compound	system	functional	remark	solute energy relative to that at its most favourable site in bulk Mo (negative values indicate a segregation tendency) [eV]
O interstitial at the asymmetric Σ75 (3 -4 0)/(2 -11 10) grain boundary in bcc Mo (52.2°)	ML-potential energy ranking 104 of 142 (1 = lowest energy), solute loading 0.67 atoms per nm²	RPBE	not checked against measurements	-0.92